Crystal, System, Theory, Remark, Result
P at a subsurface interstitial site of the Si-terminated hexagonal-phase MoSi2(10-11) surface, "1.4 P atoms/nm², most stable site 2.15 to 4.3 Å deep", rev-vdW-DF2, "metastable, as a structure with a displaced host atom lies over 1 eV lower", largest displacement of a host atom 0.65 Å; strain energy of the host lattice 4.52 eV
subsurface interstitial O under the Al-terminated NiAl(100) surface, "the most weakly bound atom of an adsorbed layer of 10.6 O atoms/nm² (7 per cell), with the others left on the surface, most stable site up to 2.15 Å deep", rev-vdW-DF2, "the layer reconstructs the surface, and other reconstructions may be lower; a whole plane shifted sideways, so it may depend on the slab's size; metastable, as a structure with a displaced host atom lies lower", "largest displacement of a host atom (in the cell, from all its O atoms together) 2.09 Å; strain energy of the host lattice (in the cell, from all its O atoms together) 4.71 eV"
Si at a subsurface interstitial site of Rh(110), "1.6 Si atoms/nm², most stable site 2.15 to 4.3 Å deep", rev-vdW-DF2, "metastable, as a structure with a displaced host atom lies over 1 eV lower", largest displacement of a host atom 0.45 Å; strain energy of the host lattice 3.31 eV
atomic O on the Si-terminated TaSi2(10-12) surface, "the most weakly bound atom of an adsorbed layer of 9.8 O atoms/nm² (10 per cell), with the others left on the surface, most stable site", rev-vdW-DF2, "metastable, as a structure with one of the layer's atoms under the surface lies lower", "largest displacement of a host atom (in the cell, from all its O atoms together) 1.07 Å; strain energy of the host lattice (in the cell, from all its O atoms together) 5.43 eV"
P at a subsurface interstitial site of Mo(110), "1.8 P atoms/nm², most stable site up to 2.15 Å deep", rev-vdW-DF2, "metastable, as a structure with a displaced host atom lies over 1 eV lower", largest displacement of a host atom 0.60 Å; strain energy of the host lattice 4.10 eV
B at a subsurface interstitial site of Cu(100), "1.7 B atoms/nm², most stable site 2.15 to 4.3 Å deep", rev-vdW-DF2, -, largest displacement of a host atom 0.28 Å; strain energy of the host lattice 0.60 eV
O at a subsurface interstitial site of Ru(0001), "the most weakly bound atom of an adsorbed layer of 10.5 O atoms/nm² (6 per cell), with the others left on the surface, most stable site up to 2.15 Å deep", rev-vdW-DF2, -, "largest displacement of a host atom (in the cell, from all its O atoms together) 0.78 Å; strain energy of the host lattice (in the cell, from all its O atoms together) 3.07 eV"